Q: What does DFT-LDA give for cubic intermetallic PdCu₄In [F-43m]?
A: The N(E) within ~0.4 eV of EF is 0.364 states/eV per atom.

Task: estimate the DFT (PBEsol) result for Mn on the Ge site (Mn_Ge) in β-MoGe₂ [I4/mmm] (10% Mn-doped).
Answer: N(E) within ~0.4 eV of EF 0.364 states/eV per atom, DOS spin polarization near EF 24.55 %, total spin magnetic moment of the cell 3.295 μ_B and largest on-site spin moment 3.281 μ_B

Q: What does DFT (PBEsol) give for orthorhombic intermetallic HfTi₂Cu₃Ga₃ [Amm2]?
A: The N(E) within ~0.4 eV of EF is 0.547 states/eV per atom and the ΔH_mix relative to HfCuGa (P-62m) and TiCuGa (P-62m) is 4.710 meV atom⁻¹.

Q: What does hybrid DFT (HSE06) give for Sb on the Ir site (Sb_Ir) in B2 IrAl (substituted fraction x = 1/16)?
A: The N(E) within ~0.4 eV of EF is 0.236 states/eV per atom.

Task: estimate the DFT (r2SCAN) result for Hf on the Ti site (Hf_Ti) in cubic intermetallic Ti₆Pt₇Al₁₆ [Fm-3m] (substituted fraction x = 1/6).
Answer: N(E) within ~0.4 eV of EF 0.281 states/eV per atom

Q: What does DFT (r2SCAN) give for Ga substituting for Au (14-fold site) in Mg4Au3Cu [R-3m] (1 in 12)?
A: The N(E) within ~0.4 eV of EF is 0.285 states/eV per atom.

Task: estimate the DFT (PBEsol) result for Ag on the Mg site (Ag_Mg) (9-fold site) in monoclinic intermetallic Mg₂AuGa₂ [C2/m] (substituted fraction x = 1/12).
Answer: N(E) within ~0.4 eV of EF 0.297 states/eV per atom

Task: estimate the DFT (PBEsol) result for neutral interstitial Ag (Agᵢ) in trigonal intermetallic PtNiAgAl₃ [P3m1] (cell size N_atoms = 24) (remark: doubtful: a label or description may not fit the structure that was computed).
Answer: N(E) within ~0.4 eV of EF 0.359 states/eV per atom

Q: What does HISS give for O substituting for N (next to 2 Hf and 4 Zr) in Hf2Zr2N3 [P-1] (1 in 12)?
A: The N(E) within ~0.4 eV of EF is 0.307 states/eV per atom.

Q: What does N12 give for L12 VRh₃?
A: The N(E) within ~0.4 eV of EF is 0.829 states/eV per atom.

Q: What does hybrid DFT (HSE06) give for triclinic HfSnPt₂Se₈ (hafnium tin platinum selenide) [P-1]?
A: The N(E) within ~0.4 eV of EF is 0.119 states/eV per atom.

Q: What does r2SCAN+SOC give for orthorhombic intermetallic SrMgCu₁₀ [Pmmm]?
A: The N(E) within ~0.4 eV of EF is 0.320 states/eV per atom.

Q: What does DFT-LDA give for a neutral vacant Hf site (Va_Hf) in cubic intermetallic HfCoNi₄ [F-43m] (cell size N_atoms = 24)?
A: The N(E) within ~0.4 eV of EF is 1.493 states/eV per atom, the DOS spin polarization near EF is -51.13 %, the total spin magnetic moment of the cell is 11.28 μ_B and the largest on-site spin moment is 1.674 μ_B.

Q: What does DFT (r2SCAN) give for Pd on the Pt site (Pd_Pt) (next to 5 Al and 7 Pt) in orthorhombic intermetallic Pt₅Al₃ [Pbam] (substituted fraction x = 1/20)?
A: The N(E) within ~0.4 eV of EF is 0.276 states/eV per atom.

Q: What does r2SCAN+SOC give for P on the Sb site (P_Sb) in famatinite Cu₃SbS₄ (substituted fraction x = 1/4)?
A: The N(E) within ~0.4 eV of EF is 0.189 states/eV per atom.

Task: estimate the r2SCAN+SOC result for a neutral Y vacancy in YCu2Ga2 [I4/mmm] (25-atom cell).
Answer: N(E) within ~0.4 eV of EF 0.459 states/eV per atom